an O vacancy near the interface of amorphous ZrO2 on amorphous Al2O3, 3.1 Å into the amorphous ZrO2 from interface 2, at a site bonded to 2 Zr by HSE06 hybrid DFT (remark: one site in one model; shallow levels aren't counted; a lower structure may be missing) -> equilibrium charge state for E<sub>F</sub> = E<sub>VBM</sub> of a-ZrO<sub>2</sub> 2 e, most stable charge state when E<sub>F</sub> lies at the CBM of a-ZrO<sub>2</sub> 0.00 e